Computed values

When one W atom on suspended single-layer 1H-MoSe₂ with two adjacent Se2 double vacancies, each an empty column is calculated with rev-vdW-DF2 on r2SCAN+rVV10 geometries (remark: the same calculation in r2SCAN+rVV10 missed its lab check), the E_TS (through-sheet penetration, free atom = 0) is -6.12 eV and the energy at the through-sheet saddle point with respect to an adatom on the defect-free sheet is -4.38 eV.

When unsupported single-layer h-BN containing one N monovacancy (V_N) with a single S atom on it (the relaxed defect's two sides differ, and one is called the upper) is calculated with HSE06-D3(BJ) on r2SCAN+rVV10 geometries (remark: r2SCAN+rVV10 missed the one such barrier measured; partly strain, at r2SCAN+rVV10's lattice constant), the relative energy ΔE at the permeation TS (vs. free atom) is -4.36 eV and the energy relative to an adatom on the pristine sheet (at the transition state for passing through) is -3.58 eV.

When one Sn atom on a freestanding ML h-BN membrane with a single B-site vacancy (V_B) is calculated with r2SCAN+rVV10 (remark: this method missed its lab check; the path didn't fully converge), the E_TS (through-sheet penetration, free atom = 0) is -3.73 eV, the transition-state energy of through-layer migration, bulk tin as reference is -0.34 eV and the energy at the through-sheet saddle point with respect to an adatom on the defect-free sheet is -3.17 eV.

We ran RPBE on r2SCAN+rVV10 geometries on one Rh atom on free-standing graphene with a four-atom vacancy (one C plus its three nearest neighbours removed) whose 6 rim atoms each carry one H (remark: the same calculation in r2SCAN+rVV10 missed its lab check) and found that its E_TS (through-sheet penetration, free atom = 0) is -1.94 eV and its energy at the through-sheet saddle point with respect to an adatom on the defect-free sheet is -1.03 eV.

We ran r2SCAN+rVV10 on one N atom on free-standing pristine monolayer 1H-WS2 (remark: r2SCAN+rVV10 missed the one such barrier measured; bonds of the sheet break open) and found that its relative energy ΔE at the permeation TS (vs. free atom) is 0.52 eV and its energy relative to ½ N2 (at the transition state for passing through) is 5.29 eV.

When single Ga adatom on a free-standing pristine 1T-ZrS₂ monolayer is calculated with RPBE on r2SCAN+rVV10 geometries (remark: the same calculation in r2SCAN+rVV10 missed its lab check; may not be converged), the E_TS (through-sheet penetration, free atom = 0) is 2.06 eV.

When one Hf atom on free-standing monolayer 1T-PtS2 with one S vacancy in the upper face is calculated with RPBE on r2SCAN+rVV10 geometries (remark: the same calculation in r2SCAN+rVV10 missed its lab check), the E_TS (through-sheet penetration, free atom = 0) is -3.73 eV and the energy at the through-sheet saddle point with respect to an adatom on the defect-free sheet is 0.95 eV.

When one Cr atom on free-standing single-layer h-BN with an SW (55-77) defect is calculated with HSE06+rVV10 on r2SCAN+rVV10 geometries (remark: the same calculation in r2SCAN+rVV10 missed its lab check; the atom heals the defect; the highest hop lies on one face, not in the crossing), the E_TS (through-sheet penetration, free atom = 0) is 0.34 eV and the energy at the through-sheet saddle point with respect to an adatom on the defect-free sheet is 0.53 eV.

We ran rev-vdW-DF2 on r2SCAN+rVV10 geometries on one F atom on free-standing graphene with a six-atom hole (one ring) whose 6 rim atoms each carry one H (remark: r2SCAN+rVV10 missed the one such barrier measured; the top is no saddle, but the path's highest minimum; partly strain, at r2SCAN+rVV10's lattice constant) and found that its relative energy ΔE at the permeation TS (vs. free atom) is -2.99 eV and its energy relative to ½ F2 (at the transition state for passing through) is -1.82 eV.

We ran HSE06+rVV10 on r2SCAN+rVV10 geometries on one Ti atom on suspended monolayer 1H-MoS₂ where the two S atoms of one column are both exchanged for O (remark: the same calculation in r2SCAN+rVV10 missed its lab check) and found that its E_TS (through-sheet penetration, free atom = 0) is -1.48 eV and its energy at the through-sheet saddle point with respect to an adatom on the defect-free sheet is 0.74 eV.

We ran r2SCAN+rVV10 on single In adatom on a free-standing pristine 1T-HfS₂ monolayer (remark: this method missed its lab check; may not be converged) and found that its E_TS (through-sheet penetration, free atom = 0) is 3.52 eV and its transition-state energy of through-layer migration, bulk indium as reference is 6.16 eV.

When one Ru atom on a free-standing 1H-WS₂ monolayer with a top-bottom S vacancy pair at the closest possible separation is calculated with r2SCAN+rVV10 (remark: this method missed its lab check; the saddle is unconfirmed), the E_TS (through-sheet penetration, free atom = 0) is -1.22 eV, the transition-state energy of through-layer migration, bulk ruthenium as reference is 5.46 eV and the energy at the through-sheet saddle point with respect to an adatom on the defect-free sheet is 1.31 eV.

When one Hf atom on free-standing monolayer 1T-ZrS2 with two S vacancies, one in each face and as close as they can be is calculated with HSE06+rVV10 on r2SCAN+rVV10 geometries (remark: the same calculation in r2SCAN+rVV10 missed its lab check; includes a lasting relaxation of the sheet; the empty opening is metastable), the E_TS (through-sheet penetration, free atom = 0) is -4.29 eV and the energy at the through-sheet saddle point with respect to an adatom on the defect-free sheet is 1.10 eV.

When one Cu adatom on free-standing monolayer 1T-PtSe₂ with one Pt vacancy is calculated with RPBE on r2SCAN+rVV10 geometries (remark: the same calculation in r2SCAN+rVV10 missed its lab check; may not be converged), the E_TS (through-sheet penetration, free atom = 0) is -1.43 eV and the energy at the through-sheet saddle point with respect to an adatom on the defect-free sheet is -0.24 eV.

When one K atom on free-standing graphene bearing a double vacancy with 4 rim substitutions alternating between N and O is calculated with RPBE on r2SCAN+rVV10 geometries (remark: the same calculation in r2SCAN+rVV10 missed its lab check; the top is a crossing of two electronic states), the E_TS (through-sheet penetration, free atom = 0) is 2.05 eV and the energy at the through-sheet saddle point with respect to an adatom on the defect-free sheet is 2.94 eV.

We ran r2SCAN+rVV10 on unsupported single-layer h-BN containing one B monovacancy (V_B) with a single F atom on it (remark: r2SCAN+rVV10 missed the one such barrier measured) and found that its relative energy ΔE at the permeation TS (vs. free atom) is -1.96 eV, its energy relative to ½ F2 (at the transition state for passing through) is -1.12 eV and its energy relative to an adatom on the pristine sheet (at the transition state for passing through) is -0.33 eV.